Simulation summary

compound, system, method, remark, result
bilayer of MoSSe (Se-Mo-S from the bottom) on MoSSe (S-Mo-Se from the bottom) with its upper layer shifted 1/6 of the cell's long diagonal from AbA AbA stacking, "at -2% biaxial strain, sites lettered from the bottom, anions in capitals, AbA BcB is at 1/3", r2SCAN+rVV10, not checked against measurements, total energy minus that of the AbA BcB stacking sequence 36.43 meV per unit cell; van der Waals gap (distance between facing atomic planes) 3.644 Å; potential step (top vacuum minus bottom vacuum) -4.7 mV
bilayer of H-MoSeTe (Te-Mo-Se from the bottom) on H-MoSeTe (Se-Mo-Te from the bottom) midway between AbA BcB and AbA CaC stacking, "site letters run upward through the stack, cations lowercase and anions uppercase", rev-vdW-DF2, not checked against measurements; sensitive to the choice of valence shells, total energy minus that of the AbA BcB stacking sequence 17.59 meV per unit cell; van der Waals gap (distance between facing atomic planes) 3.670 Å